Calculated properties

Crystal & Case & Functional & Remark & Average linear lattice strain if the cell were allowed to relax [%] & Doping-induced linear strain coefficient β (ε = βN) [Å3] & Theoretical energy gap change attributable purely to doping-induced lattice strain [eV] \\
\hline
BP (F-43m) with Si on 6.25% of the B sites (2.7×10²¹ cm⁻³) & periodic array of neutral dopants, at the undoped r2SCAN lattice & r2SCAN & not checked against measurements & 1.019 & 3.81 & 0.042 \\
cubic SrTiO$_3$ (Pm-3m) doped with Ge on 3.7% of the Ti sites (6.2×10²⁰ cm⁻³) & periodic dopants in charge state q = 0, undoped lattice parameters from r2SCAN & r2SCAN & not checked against measurements & -0.102 & -1.64 & 0.007 \\
BAs:Ge (F-43m, [Ge] = 1.1×10²¹ cm⁻³, 3.12% of the B sublattice) & periodic dopants in charge state q = 0, undoped lattice parameters from r2SCAN & r2SCAN & not checked against measurements & 0.592 & 5.18 & 0.019 \\
F-43m CdTe containing 2.3×10²⁰ cm⁻³ of Al_Cd defects (1.56% of Cd sites) & neutral dopant superlattice, r2SCAN+rVV10 cell parameters of the undoped host & r2SCAN & not checked against measurements & 0.033 & 1.47 & -0.003 \\
cubic BN (F-43m) doped with Mg on 3.12% of the B sites (2.7×10²¹ cm⁻³) & periodic dopants in charge state q = 0, undoped lattice parameters from r2SCAN & r2SCAN & not checked against measurements & 0.890 & 3.35 & -0.035 \\